DFT results

[harmonic transition-state theory on r2SCAN+rVV10//rev-vdW-DF2] HCOO* → CO2* + H* on Ru(0001) (remark: the same calculation in rev-vdW-DF2 missed its lab check on barriers): log10 of the forward rate constant in s⁻¹ (200 °C) = 7.5, log10 of the forward rate constant in s⁻¹ (300 °C) = 8.4, log10 of the forward rate constant in s⁻¹ (400 °C) = 9.1, log10 of the backward rate constant in s⁻¹ (300 °C, per site at unit coverages) = 8.3
[harmonic transition-state theory on rev-vdW-DF2] ring-opening step cyclo[CCCCHCHCH]* -> CCHCHCHCC* on the Mo(321) surface (remark: this method missed its lab check on barriers; the barrier may be too low, as DFT didn't follow the whole path): log10 of the forward rate constant in s⁻¹ (200 °C) = 7.9, log10 of the forward rate constant in s⁻¹ (300 °C) = 8.8, log10 of the forward rate constant in s⁻¹ (400 °C) = 9.4, log10 of the backward rate constant in s⁻¹ (300 °C) = 0.6